{"compound": "Mo1 N1", "space_group": "No. 62", "system": "fluorine in an interstitial position, HF/H2 atmosphere at 1 bar per gas, in the absence of compound formation", "method": "DFT (r2SCAN)", "remark": "not checked against measurements; the defect's cell may have distorted, which slightly raises its energy", "log10 of the fluorine solubility (atoms per host atom) at 100 °C": -62.8, "log10 of the fluorine solubility (atoms per host atom) at 400 °C": -37.2, "log10 of the fluorine solubility (atoms per host atom) at 800 °C": -25.3}
{"compound": "Ni1 Si2", "space_group": "No. 225", "system": "fluorine in an interstitial position, in equilibrium with F2 at 1 bar, compound phases excluded", "method": "DFT (r2SCAN)", "remark": "not checked against measurements", "log10 of the fluorine solubility (atoms per host atom) at 400 °C": -2.1, "log10 of the fluorine solubility (atoms per host atom) at 800 °C": -2.8}
{"compound": "C1 Zr1", "space_group": "No. 225", "system": "fluorine in an interstitial position, F kicks out one C and occupies its site, HF and H2 partial pressures of 1 bar each, neglecting compound formation", "method": "DFT (r2SCAN)", "remark": "not checked against measurements", "log10 of the fluorine solubility (atoms per host atom) at 100 °C": -28.4, "log10 of the fluorine solubility (atoms per host atom) at 400 °C": -17.2, "log10 of the fluorine solubility (atoms per host atom) at 800 °C": -11.9}